Computed values

Calculations on a 2D sheet of 4Hb-TaSe$_2$ (1 layer thick) with r2SCAN+D3(BJ) yield a formation energy of -0.81 eV/atom.

With PW91, we obtain for NiCo$_2$Ge$_2$ (P3m1) (remark: doubtful: it includes the strain energy of another functional's geometry) a formation energy of -0.04 eV/atom.

With DFT (PBE), we obtain for Nb$_2$Cr$_2$CN (P4mm) (remark: doubtful: it includes the strain energy of another functional's geometry) a formation energy of -0.61 eV/atom.

Calculations on PtNiAl$_2$ (Pmn2$_1$) with DFT (PBE) yield a formation energy of -0.75 eV/atom.